PET-OMAD-S (machine-learned potential) run on AgBrCl₃RbTl₂ (space group Pm, No. 6) finished: heat of formation = -1.0 eV/atom